Calculated properties

- near-interface H_i at the GaN(1$\bar{1}$00)/Si$_3$N$_4$ interface, 2.2 Å into the GaN from interface 2, bonded to 1 N at charge +1, bonded to 3 Ga at charge -1: hybrid DFT (HSE06) (remark: one site in one model; one charge is only metastable; its rebonding leaves an atom further out short of a bond; the defect moves or rebonds away from this site; the H stays a proton, with its electrons on the stack's own atoms; this method missed its lab check) E$_t$ − E$_v$ (+1/0), GaN 3.23 eV, E$_{CBM}$(GaN) − ε(+1/0) -0.02 eV, E$_t$ − E$_v$ (+1/0), a-Si$_3$N$_4$ 2.24 eV, energy from the +1/0 transition level up to the amorphous Si$_3$N$_4$ CBM 2.21 eV
- gaseous Ti(NH2)(NMe2), name: amido(dimethylamido)titanium: binary-encounter-Bethe (BEB) theory on G0W0 levels//ωB97X-D3(BJ) (remark: not checked against measurements; a structure keeps a stray imaginary mode) total electron-impact ionization cross section at 8 eV 0.360 Å², total electron-impact ionization cross section at 10 eV 1.22 Å², total electron-impact ionization cross section at 12 eV 2.30 Å², total electron-impact ionization cross section at 15 eV 4.15 Å², total electron-impact ionization cross section at 20 eV 7.66 Å², total electron-impact ionization cross section at 30 eV 12.4 Å²
- wurtzite-structure CdSe (P6₃mc) with an Ga concentration of 1.1×10²¹ cm⁻³, i.e. 6.25% of the Cd replaced, periodic array of neutral dopants, at the undoped r2SCAN+rVV10 lattice, no spin-orbit coupling: LAK on r2SCAN geometries (remark: not checked against measurements; one dopant per cell can't show mixed charge states) free-electron density normalized to the dopant density (n/N$_{dop}$) 1
- β-ZrF$_4$ ($\bar{1}$11) facet, reaction ZrI* + F* + SiI4(g) → ZrI2* + SiFI3(g) at a top Zr atom (originally bonded to 6 F), 1.80 nm² cell: HSE06-D3(BJ)//r2SCAN+rVV10 (remark: not checked against measurements) reaction energy for uptake of the ligand 0.16 eV